Pt2GaSi (#31) by r2SCAN => modulus of rigidity (G) 69 GPa, Young's modulus E 184 GPa